Simulation summary

## amorphous In-Ga-O with In:Ga = 1:2, O atom (bonded to 3 Ga; 2.57 Å from the defect) at an O vacancy holding two H (charge 0; as two H on metals; the missing O was bonded to 4 Ga; nearest metals Ga at 1.6 Å, Ga at 2.1 Å, Ga at 2.3 Å, Ga at 2.3 Å and Ga at 3.2 Å)
r²SCAN results
remark: such values missed their lab check; a learned potential made the glass
quadrupole coupling C_Q of ¹⁷O: 5.39 MHz
field-gradient asymmetry η: 0.69

## ditantalum nitride [#162], silicon atom occupying a tantalum lattice site (SiTa)
PBEsol on r2SCAN geometries results
remark: not checked against measurements
solution energy (against bulk Si and bulk Ta): 2.78 eV

## ordered Hf₀.₅Zr₀.₅O₂ [#7], germanium interstitial (Geᵢ), ordered alloy, at the energy minimum of the migration path
GGA-PBEsol results
remark: a rival form or path lies close; not checked against measurements
lowest principal value of the elastic dipole (positive if it expands the crystal) (charge 0): 8.7 eV
middle principal value of the elastic dipole (positive if it expands the crystal) (charge 0): 19.9 eV
highest principal value of the elastic dipole (positive if it expands the crystal) (charge 0): 31.2 eV

## an O vacancy near the interface of amorphous SiO2 on amorphous InGaZnO4, 6.3 Å into the amorphous InGaZnO4 from interface 2, total charge +1, reaction: H in the O vacancy → the vacancy + H on a nearby anion
r²SCAN results
remark: one path at one site in one model; not checked against measurements
forward barrier: 1.39 eV
reverse barrier: 0.72 eV
reaction energy (final less initial state): 0.67 eV

## amorphous HfO₂ surface with an OH density of 6.7 nm⁻², reaction MoO2Cl2 → MoO2Cl* + Cl* at a full inhibitor layer of acetylacetone (enol) (bound by Hacac + OH* → C5H7O2* + H2O; 3.3 per nm²), less one molecule per cell,, at a gas pressure of 10 Pa, in a 1.19 nm² simulation cell
transition-state theory on r2SCAN+rVV10 results
remark: not checked against measurements; from a constrained structure, not a true saddle; one patch of a glass that a learned potential made; the top may be a constrained point on the way into the layer; with estimated vibrations
log10 of the prefactor of the reaction from the adsorbed state in s⁻¹ (400 °C): 13.2
log10 of the rate constant of the reaction from the adsorbed state in s⁻¹ (400 °C): 2.9

## [Sb(OH)(H₂O)₄]²⁺ dissolved in water, distorted tetragonal pyramidal, singlet
ωB97M-V/SMD//B3LYP-D4 with no outer waters results
intrinsic atomic orbital charge on Sb: 1.75 e
intrinsic atomic orbital charge on the hydroxide ligand: -0.48 e
mean intrinsic atomic orbital charge per water ligand: 0.18 e
intrinsic atomic orbital charge on the most positive H: 0.445 e

## gas-phase dissociative electron attachment e⁻ + OMCTS → C8H23O4Si4 (SMILES [CH2][Si]1(C)O[Si](C)(C)O[Si](C)(C)O[Si](C)(C)O1) + H⁻, parent molecule: octamethylcyclotetrasiloxane
ωB97M-V//ωB97X-D3(BJ) results
remark: not checked against measurements
thermochemical threshold energy at 0 K: 3.58 eV

## gas-phase electron-impact dissociative ionization e + SiCl₃(OH) → SiCl₃⁺ + OH + 2e
PBE0-D3(BJ)//ωB97X-D3(BJ) results
remark: not checked against measurements
thermochemical threshold energy at 0 K: 13.23 eV

## bare NiAl(110), surface Al atom (bonded to 6 Ni and 4 Al, and to Cl of the adsorbate; 0.1 Å above the adsorbate-free surface's top heavy atom; one of 4 alike) beside intact adsorbed TaCl5, coverage 1.08 per nm²
r2SCAN ΔSCF on r2SCAN+rVV10 geometries results
remark: its lab check passed, but had no case like this
core-level Al 2p3/2 binding-energy shift (relative to the substrate's own line): 0.43 eV
initial-state part of the Al 2p3/2 shift (relative to the substrate's own line): 0.54 eV
final-state (screening) part of the Al 2p3/2 shift (relative to the substrate's own line): -0.11 eV

## silicon nitride, recoiling Si atom, β-Si₃N₄ lattice, 182 atoms, T = 0 K, one run, 22.6 eV primary knock-on atom with 4 bonds to N, launched about 3° from directly towards one bond partner, at 3° to the vector to a bonded neighbour and 90° to c, aimed to pass 0.1 Å from the N atom 1.7 Å ahead
HSE06 on r2SCAN geometries results
remark: not checked against measurements
energy stored in the relaxed damage: 9.29 eV

## bare wurtzite ZnO(10-10), reaction Zn* + ZrCl4(g) → [1 Zr in Zn's place, with 2 Cl adsorbed]* + ZnCl2(g) at a top Zn atom (originally bonded to 3 O), 1.34 nm² cell
r2SCAN+rVV10 results
remark: not checked against measurements
reaction energy of the conversion: -2.75 eV

## vapor-phase elimination of atomic O from TeO(OH) to give Te(OH)
PBE0-D3(BJ)//ωB97X-D3(BJ) results
remark: not checked against measurements
bond dissociation energy at 0 K: 3.77 eV

## single gas-phase pair of neutral Cd and Ta atoms, lowest electronic state found, head-on collision, vs. center-of-mass energy
scalar-relativistic MP2 results
remark: not checked against measurements; lacks spin-orbit coupling, which matters here
distance of closest approach (at 1 eV): 2.311 Å
distance of closest approach (at 3 eV): 2.078 Å
distance of closest approach (at 10 eV): 1.784 Å
distance of closest approach (at 30 eV): 1.503 Å
distance of closest approach (at 100 eV): 1.212 Å

## amorphous In-Ga-Zn oxide (In:Ga:Zn = 1:3:6), O vacancy holding two H (charge +2)
r²SCAN results
remark: not checked against measurements; a learned potential made the glass; without the cell's charged background, about 0.2 eV higher per unit of positive charge; with the core hole its sign may differ; some sites aren't minima in HSE06; some sites include a lasting rearrangement of the glass
initial-state O 1s binding-energy shift (averaged over the O other than a hydroxyl's within 4 Å of the defect, relative to the same atoms without it, mean over 4 sites): 0.18 eV
initial-state O 1s binding-energy shift (averaged over the O other than a hydroxyl's within 4 Å of the defect, relative to the same atoms without it, lowest of 4 sites): 0.15 eV
initial-state O 1s binding-energy shift (averaged over the O other than a hydroxyl's within 4 Å of the defect, relative to the same atoms without it, highest of 4 sites): 0.20 eV

## gas-phase dissociation AlH(iPr) → AlH + iPr
CCSD(T)//ωB97X-D3(BJ) results
remark: not checked against measurements
bond dissociation energy at 0 K: 1.50 eV

## clean InP(110) slab, surface In atom (bonded to 3 P, and to O of the adsorbate; 0.5 Å below the adsorbate-free surface's top heavy atom) beside intact adsorbed EtOH, surface coverage 0.68 nm⁻²
PBEsol ΔSCF on r2SCAN+rVV10 geometries results
remark: its lab check passed, but had no case like this; its calibration, in a metal, may not carry over
core-level In 3d5/2 binding energy (from the vacuum level of the adsorbate-free surface, calibrated to one measured line): 449.21 eV